Task: estimate the rSCAN result for Ta2Ir5Co in Amm2 (+1% biaxial strain in the (001) plane).
Answer: near-Fermi-level density of states (DOS, window half-width ≈ 0.2 eV) 0.450 states/eV per atom

Task: estimate the r2SCAN+rVV10 result for MoTi2SSe5 in P3m1.
Answer: enthalpy of formation -1.07 eV/atom